Simulation summary

formula	symmetry	system	method	remark	result
cubic Zn4SeS3	P-43m, #215	point defect Se_Zn	HSE06	-	transition level above valence band (+2/+1) 0.36 eV; transition level below conduction band (+2/+1) 2.70 eV; transition level above valence band (+1/0) 0.70 eV; transition level below conduction band (+1/0) 2.35 eV; transition level above valence band (0/-1) 2.19 eV; transition level below conduction band (0/-1) 0.87 eV
tetragonal PuSbTe	P4/nmm, #129	(100) slab, top layer PuSbTe, then PuSbTe	r²SCAN+rVV10	-	work function 4.23 eV
orthorhombic copper magnesium vanadium oxide CuMgVO4	Cmcm, #63	point defect v_Cu, Δμ at the growth limit of lowest defect ΔH_f	r²SCAN with HSE06 band edges	further charges may be stable	formation energy with Fermi level in mid gap -0.13 eV
monoclinic SrTiSiO5	C2/c, #15	point defect H_i	HSE06	further charges may be stable	transition level above valence band (+1/0) 3.95 eV; transition level below conduction band (+1/0) 0.57 eV